Ta8Nb3W2 [P-1, No. 2] by r2SCAN => average Ta Bader charge 0.17 e, average Nb Bader charge 0.09 e, average W Bader charge -0.83 e
ZrCu8In3 [R3m, No. 160] by r2SCAN => average Zr Bader charge 1.55 e, average Cu Bader charge -0.29 e, average In Bader charge 0.25 e
La2Ni3AgGa4 [P-4m2, No. 115] by r2SCAN => average La Bader charge 1.53 e, average Ni Bader charge -0.63 e, average Ag Bader charge -0.57 e, average Ga Bader charge -0.15 e
LaNiC2 [Amm2] by r2SCAN => average La Bader charge 1.65 e, average Ni Bader charge 0.12 e, average C Bader charge -0.88 e